Calculated properties

HSE06 hybrid DFT predicts that a (100) slab of CdGeO3 perovskite (10.6 Å film) has an EA of 4.10 eV.
r2SCAN meta-GGA predicts that TiTa2V3C3 (space group P3m1, #156) has a DOS near EF (about ±0.4 eV) of 0.553 states/eV per atom.
MS-B86bl gives the (100) surface of LaNi2SnP (space group P4/nmm) (10.6 Å film) a DOS near EF (about ±0.2 eV) of 0.630 states/eV per atom.
r²SCAN+rVV10 predicts that a (10-10) slab of hexagonal Laves phase HfFe2 (4.2 Å film) has a total magnetic moment per atom of 1.53 μB per atom.